r2SCAN molecular dynamics gives a recoiling Si atom in SiC in P63mc (4H polytype, on one of the polytype's inequivalent sites, bonded to 4 C, 192-atom cell at 0 K, kicked along [0.83 -1 0.17 -0.06], 51° from pointing at a bonded neighbour, on a line that passes 0.6 Å from the C atom 3.6 Å ahead) a maximum PKA displacement at a recoil energy of 11.9 eV of 1.51 Å, a maximum PKA displacement at a recoil energy of 14.3 eV of 1.69 Å, a maximum PKA displacement at a recoil energy of 17.2 eV of 1.86 Å, a maximum PKA displacement at a recoil energy of 20.6 eV of 2.01 Å, a maximum PKA displacement at a recoil energy of 24.8 eV of 2.15 Å and a maximum PKA displacement at a recoil energy of 29.7 eV of 2.29 Å. r2SCAN molecular dynamics predicts that the O PKA in cubic MgO (magnesium oxide) in #225 (bonded to 6 Mg, 184-atom cell at 0 K, kicked along [0.59 -0.85 -1], 46° from pointing at a bonded neighbour, on a line that passes 0.8 Å from the Mg atom 3.5 Å ahead) has a maximum PKA displacement at a recoil energy of 11.9 eV of 1.58 Å, a maximum PKA displacement at a recoil energy of 14.3 eV of 1.79 Å, a maximum PKA displacement at a recoil energy of 17.2 eV of 2.00 Å, a maximum PKA displacement at a recoil energy of 20.6 eV of 2.22 Å, a maximum PKA displacement at a recoil energy of 24.8 eV of 2.42 Å and a maximum PKA displacement at a recoil energy of 29.7 eV of 2.74 Å. r2SCAN molecular dynamics predicts that the Al PKA in hexagonal AlN (aluminum nitride) in #186 (wurtzite structure, bonded to 4 N, 192-atom cell at 0 K, kicked along [-0.7 1 -0.3 0.12], 50° from pointing at a bonded neighbour, on a line that passes 0.8 Å from the Al atom 3.0 Å ahead) has a maximum PKA displacement at a recoil energy of 11.9 eV of 1.87 Å, a maximum PKA displacement at a recoil energy of 14.3 eV of 2.05 Å, a maximum PKA displacement at a recoil energy of 17.2 eV of 2.22 Å, a maximum PKA displacement at a recoil energy of 20.6 eV of 2.39 Å, a maximum PKA displacement at a recoil energy of 24.8 eV of 2.60 Å and a maximum PKA displacement at a recoil energy of 29.7 eV of 2.83 Å. r2SCAN molecular dynamics predicts that a recoiling As atom in GaAs in F-43m (bonded to 4 Ga, 144-atom cell at 0 K, kicked along [0.75 0.4 1], 54° from pointing at a bonded neighbour, on a line that passes 1.3 Å from the As atom 3.8 Å ahead) has a maximum PKA displacement at a recoil energy of 15.7 eV of 5.29 Å and a maximum PKA displacement at a recoil energy of 17.2 eV of 5.81 Å. r2SCAN molecular dynamics gives the O PKA in HfO₂ (hafnium oxide) (monoclinic baddeleyite structure, axes a < b < c, β = 99°, bonded to 4 Hf, 192-atom cell at 0 K, kicked about 3° off the line of one of its bonds, towards that neighbour, 3° from pointing at a bonded neighbour, 53° from the c axis, on a line that passes 0.1 Å from the Hf atom 2.1 Å ahead) a maximum PKA displacement at a recoil energy of 11.9 eV of 1.23 Å, a maximum PKA displacement at a recoil energy of 17.2 eV of 1.79 Å, a maximum PKA displacement at a recoil energy of 20.6 eV of 2.17 Å, a maximum PKA displacement at a recoil energy of 24.8 eV of 2.79 Å and a maximum PKA displacement at a recoil energy of 29.7 eV of 3.58 Å. r2SCAN molecular dynamics gives a recoiling Ge atom in Ge in Fd-3m (bonded to 4 Ge, 144-atom cell at 0 K, kicked along [0.69 1 -0.38], 54° from pointing at a bonded neighbour, on a line that passes 1.3 Å from the Ge atom 4.5 Å ahead) a maximum PKA displacement at a recoil energy of 6.91 eV of 2.45 Å, a maximum PKA displacement at a recoil energy of 8.29 eV of 2.86 Å, a maximum PKA displacement at a recoil energy of 9.95 eV of 3.37 Å, a maximum PKA displacement at a recoil energy of 11.9 eV of 5.38 Å, a maximum PKA displacement at a recoil energy of 14.3 eV of 5.37 Å and a maximum PKA displacement at a recoil energy of 17.2 eV of 5.51 Å. r2SCAN molecular dynamics predicts that the N PKA in Si₃N₄ (silicon nitride) (β-Si3N4 structure, off the threefold axes, bonded to 3 Si, 182-atom cell at 0 K, kicked about 3° off the line of one of its bonds, away from that neighbour, 54° from pointing at a bonded neighbour, 93° from the c axis, on a line that passes 0.2 Å from the N atom 4.2 Å ahead) has a maximum PKA displacement at a recoil energy of 11.9 eV of 1.30 Å, a maximum PKA displacement at a recoil energy of 14.3 eV of 1.59 Å, a maximum PKA displacement at a recoil energy of 17.2 eV of 2.02 Å, a maximum PKA displacement at a recoil energy of 18.8 eV of 2.30 Å and a maximum PKA displacement at a recoil energy of 20.6 eV of 4.33 Å. r2SCAN molecular dynamics gives the Si PKA in cubic Si (silicon) in #227 (bonded to 4 Si, 144-atom cell at 0 K, kicked along [0.29 0 -1], 44° from pointing at a bonded neighbour, on a line that passes 1.4 Å from the Si atom 4.3 Å ahead) a maximum PKA displacement at a recoil energy of 6.91 eV of 1.51 Å, a maximum PKA displacement at a recoil energy of 9.95 eV of 2.34 Å, a maximum PKA displacement at a recoil energy of 11.9 eV of 2.64 Å, a maximum PKA displacement at a recoil energy of 14.3 eV of 2.89 Å, a maximum PKA displacement at a recoil energy of 17.2 eV of 3.16 Å and a maximum PKA displacement at a recoil energy of 20.6 eV of 3.44 Å. r2SCAN molecular dynamics gives the O PKA in Al₂O₃ (alumina) (corundum structure, bonded to 4 Al, 190-atom cell at 0 K, kicked about 3° off the line of one of its bonds, away from that neighbour, 45° from pointing at a bonded neighbour, 60° from the c axis, on a line that passes 1.0 Å from the O atom 4.5 Å ahead) a maximum PKA displacement at a recoil energy of 11.9 eV of 1.19 Å, a maximum PKA displacement at a recoil energy of 17.2 eV of 1.53 Å, a maximum PKA displacement at a recoil energy of 20.6 eV of 1.77 Å, a maximum PKA displacement at a recoil energy of 24.8 eV of 2.25 Å, a maximum PKA displacement at a recoil energy of 29.7 eV of 3.25 Å and a maximum PKA displacement at a recoil energy of 32.6 eV of 4.38 Å. r2SCAN molecular dynamics predicts that the O PKA in SiO₂ (silica) (α-quartz structure, bonded to 2 Si, 180-atom cell at 0 K, kicked along [-0.37 -0.63 1 -0.83], 23° from pointing at a bonded neighbour, on a line that passes 0.6 Å from the Si atom 1.5 Å ahead) has a maximum PKA displacement at a recoil energy of 32.6 eV of 2.13 Å, a maximum PKA displacement at a recoil energy of 35.7 eV of 2.27 Å, a maximum PKA displacement at a recoil energy of 39.1 eV of 2.47 Å and a maximum PKA displacement at a recoil energy of 42.8 eV of 4.04 Å. r2SCAN molecular dynamics gives the S PKA in MoS₂ (molybdenum disulfide) (2H polytype, bonded to 3 Mo, 150-atom cell at 0 K, at r2SCAN+rVV10's lattice, kicked about 3° off [000-1], 128° from pointing at a bonded neighbour, on a line that passes 0.2 Å from the Mo atom 4.7 Å ahead) a maximum PKA displacement at a recoil energy of 6.91 eV of 1.64 Å, a maximum PKA displacement at a recoil energy of 7.57 eV of 1.81 Å, a maximum PKA displacement at a recoil energy of 8.29 eV of 2.41 Å, a maximum PKA displacement at a recoil energy of 9.95 eV of 2.44 Å, a maximum PKA displacement at a recoil energy of 11.9 eV of 2.64 Å and a maximum PKA displacement at a recoil energy of 14.3 eV of 2.79 Å. r2SCAN molecular dynamics gives the Si PKA in cubic Ge1 Si1 in #216 (bonded to 4 Ge, 144-atom cell at 0 K, kicked along [1 1 0.17], 28° from pointing at a bonded neighbour, on a line that passes 0.5 Å from the Si atom 3.9 Å ahead) a maximum PKA displacement at a recoil energy of 20.6 eV of 5.28 Å, a maximum PKA displacement at a recoil energy of 22.6 eV of 5.42 Å, a maximum PKA displacement at a recoil energy of 24.8 eV of 5.81 Å, a maximum PKA displacement at a recoil energy of 29.7 eV of 5.84 Å, a maximum PKA displacement at a recoil energy of 35.7 eV of 5.94 Å and a maximum PKA displacement at a recoil energy of 39.1 eV of 7.72 Å. r2SCAN molecular dynamics predicts that the C PKA in cubic C (carbon) in #227 (bonded to 4 C, 184-atom cell at 0 K, kicked along [-0.04 -0.73 1], 35° from pointing at a bonded neighbour, on a line that passes 0.4 Å from the C atom 2.5 Å ahead) has a maximum PKA displacement at a recoil energy of 35.7 eV of 2.21 Å, a maximum PKA displacement at a recoil energy of 42.8 eV of 2.56 Å, a maximum PKA displacement at a recoil energy of 51.4 eV of 2.96 Å, a maximum PKA displacement at a recoil energy of 56.3 eV of 3.15 Å and a maximum PKA displacement at a recoil energy of 61.6 eV of 3.35 Å.